Formula	Symmetry	Case	Functional	Remark	Result
decomposition of surface-bound CH3CH(CH3)OH to surface-bound CH3CH(CH3)O and H on Ru(0001) with 5.9 coadsorbed Cl atoms per nm²	-	simulation cell of 1.02 nm² in the surface plane	RPBE//rev-vdW-DF2	-	activation barrier from the adsorbed reactant 1.10 eV; energy of the transition state less that on the clean surface, both relative to the gas 0.33 eV
Ni	Fm-3m	in tension along [111], other stresses relaxed	DFT-PBEsol	past the first instability in PBEsol	strain energy (at 15% tensile strain) 195.1 meV/atom; strain energy (at 17.5% tensile strain) 250.1 meV/atom; strain energy (at 20% tensile strain) 307.7 meV/atom; strain energy (at 22.5% tensile strain) 366.8 meV/atom; strain energy (at 25% tensile strain) 426.5 meV/atom; strain energy (at 27.5% tensile strain) 486.0 meV/atom
Mo(PF3)* → Mo* + PF3* on the Mo/N-terminated β-Mo2N(001) surface	-	-	rev-vdW-DF2	further bonds break past the saddle	Mo-P distance in the transition state (breaking bond) 3.66 Å; magnitude of the transition state's imaginary frequency (rigid slab) 57 cm-1; net Bader charge on the adsorbate in the transition state -0.81 e; zero-point correction to the forward barrier -0.02 eV
fluorinated anatase TiO2(001) (4.7 nm⁻² terminal F) after O→F exchange of 0.8 O nm⁻², 2 F per O	-	reaction O(surface) + F2(g) → 2 F(surface) + 1/2 O2(g), lateral cell area of 1.28 nm²	HSE06//r2SCAN+rVV10	not checked against measurements; a rebuilt layer, which a real surface needn't reach	mean reaction energy (from zero up to this coverage) -4.34 eV